{"compound": "SnTi2CaO6", "space_group": "Amm2", "method": "DFT-r2SCAN", "shear modulus [GPa]": 53, "Young's modulus [GPa]": 134}